Computed values

1. amorphous InGaZnO4, O atom (neighbours Ga at 1.79 Å (which has 3 O), Zn at 1.93 Å (5 O), Zn at 2.06 Å (6 O); 2.81 Å from the defect) at an O vacancy (charge +1; the missing O was bonded to 1 In, 1 Ga and 2 Zn; nearest metals Ga at 1.9 Å, Zn at 2.2 Å, Zn at 2.3 Å, In at 2.4 Å and Zn at 3.3 Å): HSE06 on r2SCAN geometries (remark: not checked against measurements; a learned potential made the glass; it may ionize in a larger cell; this form is never the stable one in HSE06) isotropic ¹⁷O hyperfine coupling -41.6 MHz, principal ¹⁷O hyperfine value (smallest in size) -31.9 MHz, principal ¹⁷O hyperfine value (middle in size) -32.4 MHz, principal ¹⁷O hyperfine value (largest in size) -60.6 MHz